Formula; Symmetry; System; Theory; Remark; (0/−) defect level above the top of the valence band [eV]; (0/−) defect level below the bottom of the conduction band [eV]
zinc-blende AlP; F-43m; interstitial N; HSE; "a lower state may be missing; this method missed its lab check"; 1.61; 0.67